bare cubic TaN(100), distorted, reaction Ta(NMe2)5 → Ta(NMe2)4* + NMe2* (Ta(NMe2)5 = pentakis(dimethylamido)tantalum) at a full inhibitor layer of bis(dimethylamino)dimethylsilane (bound by SiMe2(NMe2)2 → SiC4H12N* + C2H6N*; 1.3 per nm²), less one molecule per cell,, 1.54 nm² cell, gas at 10 Pa
functional: transition-state theory on r2SCAN+rVV10
remark: not checked against measurements; from a constrained structure, not a true saddle; its electronic state is in doubt; the ideal slab's distortion is peculiar to this cell; with estimated vibrations
lg(rf / s⁻¹) per site, reverse reaction excluded, T = 250 °C: 4.1

O-Ru(EtCp)*-modified a-SiO2 (4.1 OH per square nanometre), the chemisorbed product of O-H* + Ru(EtCp)(NC4H4) → O-Ru(EtCp)* + pyrrole, reaction Ru(EtCp)* + H2 → RuH(EtCp)* + H* (with that H on an atom that held the fragment), 1.45 nm² cell, gas at 10 Pa
functional: transition-state theory on rev-vdW-DF2//r2SCAN+rVV10
remark: not checked against measurements; no saddle was found; one patch of a glass that a learned potential made; the precursor's own reaction is doubtful; the slab has a lower form
lg(rf / s⁻¹) per site, reverse reaction excluded, T = 250 °C: -3.5

bare TiN(100), reaction [C2H5S]* + MoCl5 → Cl* + [C2H5S]MoCl4* at a full inhibitor layer of ethanethiol (bound by EtSH → C2H5S* + ½ H2; 5.0 per nm²), 1.78 nm² cell, gas at 10 Pa
functional: transition-state theory on optB88-vdW//r2SCAN+rVV10
remark: not checked against measurements; from a constrained structure, not a true saddle; its electronic state is in doubt; no saddle was found; the adsorbed precursor is ionized, so this holds only at about one per cell; with estimated vibrations
lg(rf / s⁻¹) per site, reverse reaction excluded, T = 400 °C: 4.1

amorphous HfO2 with a surface F density of 6.7 nm⁻², reaction HfCp(NMe2)3 → Hf(C5H5)(NMe2)2* + NMe2* (HfCp(NMe2)3 = (cyclopentadienyl)tris(dimethylamido)hafnium), 1.19 nm² cell, gas at 10 Pa
functional: transition-state theory on optB88-vdW//r2SCAN+rVV10
remark: r2SCAN+rVV10 missed its lab check on sticking probabilities; a higher saddle may lie on the way; no saddle was found; one patch of a glass that a learned potential made; the slab has a lower form
lg(rf / s⁻¹) per site, reverse reaction excluded, T = 250 °C: 4.1

amorphous MoO3 with 4.1 OH per nm² (a model of molybdenum's native oxide), reaction Ru(EtCp)2 → C14H17Ru* + H* (by C-H scission; Ru(EtCp)2 = bis(ethylcyclopentadienyl)ruthenium) at a full inhibitor layer of 3-hexyne (bound by hexyne + H* → C6H11*; 2.7 per nm²), 1.46 nm² cell, gas at 10 Pa
functional: transition-state theory on r2SCAN+rVV10
remark: not checked against measurements; a higher saddle may lie on the way; no saddle was found; one patch of a glass that a learned potential made; the products lie above the transition state; with estimated vibrations
lg(rf / s⁻¹) per site, reverse reaction excluded, T = 250 °C: 0.7

bare W(110), reaction ZrCl4 → ZrCl3* + Cl* at a full inhibitor layer of aniline (bound by aniline → C6H6N* + ½ H2; 2.7 per nm²), 1.48 nm² cell, gas at 10 Pa
functional: transition-state theory on optB88-vdW//r2SCAN+rVV10
remark: not checked against measurements; with estimated vibrations
lg(rf / s⁻¹) per site, reverse reaction excluded, T = 250 °C: 4.2

(2×1)-O/Mo(110) with 1/2 ML of O at 3-fold sites, reaction MoCl5 → MoCl4* + Cl* at a full inhibitor layer of aniline (bound by aniline → C6H6N* + ½ H2; 3.9 per nm²), less one molecule per cell,, 1.82 nm² cell, gas at 10 Pa
functional: transition-state theory on optB88-vdW//r2SCAN+rVV10
remark: not checked against measurements; the adsorbed precursor is ionized, so this holds only at about one per cell; with estimated vibrations
lg(rf / s⁻¹) per site, reverse reaction excluded, T = 400 °C: 4.1